Simulation summary

Zn2Lu2AlGaSe2Te6 (P1)
functional: GAM
volume: 35.3 A^3/atom

Ta2O5 (Cmmm), F substituting for O (site 2 of 3), 5% F
functional: LDA
remark: doubtful
total spin magnetic moment of the cell: 0.135 μB
largest single-site spin moment (m_max): 0.048 μB

MnCoPt6Pd2Ni2 (Pm)
functional: r²SCAN
magnetization M: 0.87 μB per atom

CoAl15Pd8 (F-43m)
functional: r²SCAN
largest single-site spin moment (m_max): 2.042 μB

Sn6Te3Se2 (C2/m)
functional: AM05
remark: doubtful: it includes the strain energy of another functional's geometry
formation energy from the elements: -0.21 eV per atom

Mg4Pt2Ag (R-3m)
functional: GGA-PBEsol
DOS near E_F (about ±0.2 eV): 0.351 states/eV per atom

Ag5LaF8 (I-4m2)
functional: DSH
calculated width of the largest electronic gap close to E_F: 4.852 eV
calculated HOMO-LUMO energy gap ΔE_HL: 4.852 eV

Li4Tl2Al2Se5S3 (P1)
functional: HSE
calculated bandgap: 2.58 eV

NbTiHfTe6 (Cm)
functional: r2SCAN+rVV10
volume: 29.0 A^3/atom

cassiterite (SnO2)
functional: PBEsol+D3(BJ)
calculated width of the largest electronic gap close to E_F: 1.077 eV
calculated HOMO-LUMO energy gap ΔE_HL: 1.077 eV
experiment: band gap 3.5 eV (approximate)

ZnPt2Fe(110) (P4/mmm), 3.9 Å thick
functional: WC
magnetization M: 0.85 μB per atom

Li2SO4 (Cmcm), neutral O vacancy (V_O) (3-fold site), calculated in a cell of 42 atoms
functional: HSE
maximum displacement of a host atom from its unrelaxed position: 0.242 Å

Co7Rh3(110) (Amm2), 5.8 Å thick
functional: HISS
WF: 4.32 eV

Ga8TeSe5S2 (Pm), neutral Ga vacancy (V_Ga) (site 5 of 8), pure-element reservoirs, 32-atom supercell
functional: r2SCAN+D3(BJ)
defect formation enthalpy ΔH_f: 2.68 eV

SrBaTe2 (R3m)
functional: GGA-PBEsol
hole effective mass (harmonic mean over directions): 0.339 mₑ
Hill shear modulus: 17.49 GPa
Hill-averaged Young's modulus: 44.60 GPa
single-crystal elastic constant C11: 50.35 GPa
single-crystal elastic constant C12: 23.08 GPa

Rh6Ca2B (Fm-3m), neutral Rh vacancy (V_Rh), calculated in a cell of 36 atoms
functional: GGA-PBEsol
DOS near E_F (about ±0.4 eV): 0.841 states/eV per atom

Cd2La2PSbO2 (P4mm), F at the O position (F_O), 1/8 substitution
functional: HSE
remark: doubtful: it includes the strain energy of another functional's geometry
ΔE_sub: 0.78 eV

AlAuTi(11-20) (P-6m2), 6.5 Å thick
functional: rev-vdW-DF2
DOS near E_F (about ±0.2 eV): 1.145 states/eV per atom

ferroelectric TaLiO3 (R3c), Ru at the Li position (Ru_Li), 1/8 substitution
functional: GGA-PBEsol
ΔE_sub: 5.54 eV

Ga6TeSe5 (P3m1), neutral Se vacancy (V_Se) (site 3 of 5), pure-element reservoirs, 36-atom supercell
functional: LDA
remark: doubtful: it includes the strain energy of another functional's geometry
defect formation enthalpy ΔH_f: 3.18 eV

NaK7O4 (Imm2)
functional: HSE
density ρ: 2.030 g/cc
average nearest-neighbor distance ⟨d_NN⟩: 2.535 Å
lattice parameter a: 8.230 Å
unit cell dimension b: 8.664 Å
length of lattice vector c: 8.274 Å
K–neighbour distance averaged over the 3 closest atoms: 2.652 Å

BaSrPd2P2 (P-3m1), (11-20) surface, 6.2 Å film
functional: WC
remark: doubtful: it includes the strain energy of another functional's geometry
surface energy σ: 1.09 J/m²

CrNbS5 (P21/m), atomically thin sheet, 1 monolayer
functional: HISS
DOS near E_F (about ±0.2 eV): 0.141 states/eV per atom
degree of spin polarisation around E_F: 92.95 %
largest single-site spin moment (m_max): 2.911 μB

α-TiCl3 (R-3)
functional: r2SCAN+D3(BJ)
remark: doubtful: the cells may be in different spin or electronic states, so their differences needn't come from the stated change
largest single-site spin moment (m_max): 0.866 μB